Calculated properties

With PET-MAD, we obtain for the (001) face of In2Cd2Te5 (C2, No. 5) a machine learning force field (MLFF) energy of nondissociative H2S adsorption at MLFF-relaxed geometries of -0.77 eV.